Calculated properties

Task: estimate the GGA-PBE result for Eu₂(BO₃)Br (space group #164).
Answer: density 5.79 g/cm³, energy above competing phases -10 meV/atom, cohesive energy 5.62 eV/atom and states at Fermi level 0.04 per eV per atom

Task: estimate the r²SCAN result for IrB₃S₃ (space group #148).
Answer: volume 12 Å³ per atom

Task: estimate the r2SCAN, harmonic result for Na₃BeH₅ (sodium beryllium hydride) (space group #140).
Answer: lowest optical phonon at Γ (negative if imaginary) by r2SCAN 66 cm⁻¹, highest phonon at Γ without the LO shift by r2SCAN 1715 cm⁻¹, lowest phonon among the waves that double the cell (negative if imaginary) by r2SCAN -137 cm⁻¹, most imaginary phonon (negative, or 0 if there is none) by r2SCAN -137 cm⁻¹ and top of the phonon spectrum by r2SCAN 1748 cm⁻¹

Q: What does r2SCAN+rVV10 give for Cu₂Mg₂O₅ (copper magnesium oxide) (space group #2)?
A: The largest atomic moment is 1.01 μB, the magnetisation is 0.00 T and the lead of parallel spins over the best other order is -8 meV per magnetic atom.

Task: estimate the PBEsol+DMFT at 600 K, paramagnetic result for Rb₂LiCrF₆ (rubidium lithium chromium fluoride) (space group #225) (double counting: following, kelvin: 600).
Answer: gap of the paramagnet by DMFT 5.0 eV, paramagnet's largest lasting local moment along one axis by DMFT 2.9 μB and largest instantaneous local moment along one axis by DMFT 3.02 μB

Task: estimate the GGA-PBEsol result for intermetallic GdPtCu₂Zn₂ (space group #44).
Answer: energy to lift an f electron into the empty bands, in the Hubbard-I limit 7.3 eV

Q: What does GGA-PBE give for Li₂Al₃B₁₀ (lithium aluminum boride) (space group #65)?
A: The energy of formation is -0.1 eV per atom.

Q: What does r²SCAN give for NiCo₂FeSe₄ (nickel cobalt iron selenide) (space group #82)?
A: The energy of formation is -0.3 eV per atom.

Q: What does GGA-PBE give for NiBe5 (space group F-43m)?
A: The calculated band gap is 0.0 eV.

Q: What does r2SCAN+U give for FeF4 (space group P-421m)?
A: The density is 3.54 g/cm³ and the energy above competing phases is 37 meV/atom.

Q: What does r2SCAN+rVV10 give for KGdGeS4 (space group P21) (remark: the magnetic order is undecided)?
A: The largest atomic moment is 6.98 μB, the magnetisation is 0.00 T and the lead of parallel spins over the best other order is 0.0 meV per magnetic atom.

Task: estimate the HSE06 result for NaYSi₂O₄(OH)₄ (space group #1).
Answer: energy of formation -2.3 eV per atom

Task: estimate the HSE06 result for intermetallic Ta₂RhIrSn₂ (space group #216).
Answer: calculated band gap 1.6 eV

Q: What does r2SCAN+U give for Ni₂Mn₃F₁₀ (nickel manganese fluoride) (space group #12)?
A: The density is 4.34 g/cm³.

Task: estimate the HSE06 result for potassium hexafluorotantalate (space group #148).
Answer: calculated least direct gap 8.65 eV, density 4.16 g/cm³ and energy above competing phases 25 meV/atom

Q: What does r²SCAN give for CsLiZrF₆ (cesium lithium zirconium fluoride) (space group #149)?
A: The calculated least direct gap is 7.68 eV.